Compound & Symmetry & Theory & Hole mass (harmonic mean over directions) [m_e] & Shear modulus (Hill average) [GPa] & Young's modulus (Hill average) [GPa] & Elastic constant C11 [GPa] & Elastic constant C12 [GPa] \\
\hline
K5BrI4 & I4/mmm & DFT (PBEsol) & 1.163 & 6.43 & 16.47 & 20.74 & 13.26 \\